| crystal | case | functional | quadrupolar coupling constant CQ for nitrogen-14 [MHz] | integrated spin magnetization in the atom's Voronoi volume [electrons] |
|---|---|---|---|---|
| wurtzite AlN | Y_Al–Li_Al pair, charge -1, spin 1/2, about Cs symmetry, nucleus: N with 2 Al at 1.84 Å, 1 Y at 2.16 Å and 1 Li at 2.18 Å, with the most spin | r²SCAN on HSE06 geometries | 5.28 | 0.651 |